LDA gives In-site Zn in AuInSn in F-43m, #216 (1 in 8) (remark: doubtful) a density of states N(E) averaged over approximately E_F ± 0.4 eV of 0.337 states/eV per atom.

r²SCAN predicts that a neutral Ga-on-Zr antisite defect (9-fold site) in Cu2Ga3Zr2 in P21/m, #11 (28-atom cell) has a density of states N(E) averaged over approximately E_F ± 0.4 eV of 0.371 states/eV per atom.

WC gives Al4LaPd2Rh in R-3m, #166 a density of states N(E) averaged over approximately E_F ± 0.4 eV of 0.491 states/eV per atom.

BEEF-vdW predicts that Ga-site Sn (10-fold site) in Ga3Sr2 in Fdd2, #43 (1 in 18) has a density of states N(E) averaged over approximately E_F ± 0.4 eV of 0.517 states/eV per atom.

HISS gives W-site Ru in D019 Ir3W (1 in 6) a density of states N(E) averaged over approximately E_F ± 0.4 eV of 0.455 states/eV per atom.

r2SCAN+SOC predicts that Pd substituting for Ge in Hf2Ge in I4/mcm (12.5% Pd) has a density of states N(E) averaged over approximately E_F ± 0.4 eV of 0.570 states/eV per atom.

MN15-L predicts that Li substituting for Zn in Sr2MgZn in P4/mmm (25% Li) has a density of states N(E) averaged over approximately E_F ± 0.4 eV of 0.915 states/eV per atom.

r2SCAN+rVV10 predicts that Fe2Ni3Pt5 in P4/mmm, #123 has a density of states N(E) averaged over approximately E_F ± 0.4 eV of 0.902 states/eV per atom, a near-E_F spin polarization of -61.16 % and a maximum site-projected spin moment of 3.297 Bohr magnetons.

r²SCAN predicts that alpha-Ta2C in P-3m1 has a density of states N(E) averaged over approximately E_F ± 0.4 eV of 0.231 states/eV per atom.

r²SCAN predicts that the neutral H interstitial in C4MoNbTi6 in R3m, #160 (24-atom cell) has a density of states N(E) averaged over approximately E_F ± 0.4 eV of 0.673 states/eV per atom.

vdW-DF2 gives Ca-site Sr in CaLaP2Pd5 in P4/mmm, #123 (1 in 4) a density of states N(E) averaged over approximately E_F ± 0.4 eV of 0.272 states/eV per atom.

r²SCAN gives N-site As (next to 2 Nb and 3 Ta) in ordered Ta0.5Nb0.5N in P321, #150 (1 in 18) a density of states N(E) averaged over approximately E_F ± 0.4 eV of 0.144 states/eV per atom.

r²SCAN predicts that Mo-site vanadium in MoTa3W3 in R3m, #160 (1 in 4) has a density of states N(E) averaged over approximately E_F ± 0.4 eV of 0.646 states/eV per atom.

AM05 gives Mg5SrZn2 in Immm, #71 a density of states N(E) averaged over approximately E_F ± 0.4 eV of 0.470 states/eV per atom.

r²SCAN predicts that Ta3VMn2Os2 in I4mm has a density of states N(E) averaged over approximately E_F ± 0.4 eV of 0.820 states/eV per atom and a mixing enthalpy with respect to P4/mmm Ta2MnOs and P4/mmm V2MnOs of 25.91 meV/atom.

WC gives SrPt2ZnIn in I-4m2 a density of states N(E) averaged over approximately E_F ± 0.4 eV of 0.428 states/eV per atom.

rVV10 predicts that Ga-site Fe in h-gallium telluride (1 in 16) has a density of states N(E) averaged over approximately E_F ± 0.4 eV of 0.180 states/eV per atom, a near-E_F spin polarization of -30.33 %, a net magnetic moment of the simulation cell (spin only) of 3.395 Bohr magnetons and a maximum site-projected spin moment of 2.866 Bohr magnetons.

r2SCAN+rVV10+SOC predicts that As substituting for In in alpha′-Ag3In in Pm-3m (1 in 8) has a density of states N(E) averaged over approximately E_F ± 0.4 eV of 0.324 states/eV per atom.

LDA gives a neutral Rh-on-Au antisite defect (next to 6 Rh and 8 Zn) in Au3Rh2Zn4 in P-3m1, #164 (36-atom cell) a density of states N(E) averaged over approximately E_F ± 0.4 eV of 0.278 states/eV per atom.

GGA-PBEsol gives Zn substituting for Ga in GaAlAs2 in P-3m1 (1 in 9) (remark: doubtful) a density of states N(E) averaged over approximately E_F ± 0.4 eV of 0.385 states/eV per atom.

GGA-PBEsol predicts that a neutral Ti-on-Sr antisite defect in O6RuSr2Ti in Fm-3m, #225 (40-atom cell) has a density of states N(E) averaged over approximately E_F ± 0.4 eV of 0.317 states/eV per atom, a near-E_F spin polarization of -49.20 %, a net magnetic moment of the simulation cell (spin only) of 5.973 Bohr magnetons and a maximum site-projected spin moment of 1.053 Bohr magnetons.

mBEEF gives a neutral Ir-on-Mg antisite (site 1 of 3) in CaMg4Ir in Pmma (24-atom cell) a density of states N(E) averaged over approximately E_F ± 0.4 eV of 0.520 states/eV per atom.

HSE predicts that C4HfZr4 in I4/m, #87 has a density of states N(E) averaged over approximately E_F ± 0.4 eV of 0.224 states/eV per atom.

GGA-PBEsol predicts that Mo substituting for Nb in cubic perovskite BaNbO3 in Pm-3m (1 in 8) has a density of states N(E) averaged over approximately E_F ± 0.4 eV of 0.261 states/eV per atom and a maximum site-projected spin moment of 0.733 Bohr magnetons.

vdW-DF-C09 gives Te-site Se (4-fold site) in AgPt4Te8 in I-4m2, #119 (1 in 16) a density of states N(E) averaged over approximately E_F ± 0.4 eV of 0.420 states/eV per atom.

r²SCAN predicts that W substituting for Au in TiAu2 in I4/mmm (1 in 18) has a density of states N(E) averaged over approximately E_F ± 0.4 eV of 0.513 states/eV per atom, a near-E_F spin polarization of 13.07 %, a net magnetic moment of the simulation cell (spin only) of 2.1 Bohr magnetons and a maximum site-projected spin moment of 0.911 Bohr magnetons.

LDA gives BiIn2Se in C2/m, #12 a density of states N(E) averaged over approximately E_F ± 0.4 eV of 0.351 states/eV per atom.

r²SCAN predicts that Ti-site Hf (site 2 of 2) in C3Ti3V in Cmcm, #63 (1 in 12) has a density of states N(E) averaged over approximately E_F ± 0.4 eV of 0.413 states/eV per atom.

HSE predicts that a neutral Zn vacancy (5-fold site) in SrZn3Ga in I4mm (25-atom cell) has a density of states N(E) averaged over approximately E_F ± 0.4 eV of 0.377 states/eV per atom.

LDA predicts that ordered Zr0.75Ti0.25Te2 in R-3m, #166 (remark: doubtful) has a density of states N(E) averaged over approximately E_F ± 0.4 eV of 0.404 states/eV per atom.

GGA-PBEsol gives P-site S (3-fold site) in Ni12P7Y2 in P-6, #174 (1 in 14) a density of states N(E) averaged over approximately E_F ± 0.4 eV of 0.559 states/eV per atom.

GGA-PBEsol predicts that Al-site Zr (6-fold site) in delta-Al3Pd2 (11.1% Zr) has a density of states N(E) averaged over approximately E_F ± 0.4 eV of 0.329 states/eV per atom.